DFT results

compound & symmetry & functional & reflectance (λ = 450 nm) [%] & reflectance (λ = 550 nm) [%] & reflectance (λ = 633 nm) [%] & reflectance (λ = 650 nm) [%] \\
\hline
Ba2Ge3 & Cmcm & r2SCAN & 42 & 37 & 35 & 35 \\